Simulation summary

SiO adsorbed on Al/Ni-terminated NiAl(110) by rev-vdW-DF2 => nearest surface Al distance from adsorbate O 1.82 Å, nearest surface Ni distance from adsorbate Si 2.32 Å, nearest surface Al distance from adsorbate Si 2.62 Å, intra-adsorbate O–Si bond length 1.64 Å
amorphous Si3N4 with surface densities of 4.3 NH2 and 4.3 NH per nm², reaction [CH3O3S]* + Mo(CO)6 → [CH3O3S]Mo(CO)5* + CO at a full inhibitor layer of methanesulfonic acid (bound by MeSO3H + NH2* → CH3SO3* + NH3; 3.4 per nm²), 10 Pa gas pressure, 1.16 nm² cell by transition-state theory on HSE06-D3(BJ)//r2SCAN+rVV10 (remark: not checked against measurements; its edge-sharing tetrahedra may be unusually reactive; one patch of a glass that a learned potential made; the slab has a lower form; with estimated vibrations) => base-10 logarithm of the per-site net rate in s⁻¹ at 150 °C, assuming no competing reactions -8.1, base-10 logarithm of the per-site net rate in s⁻¹ at 250 °C, assuming no competing reactions -6.5, base-10 logarithm of the per-site net rate in s⁻¹ at 350 °C, assuming no competing reactions -5.4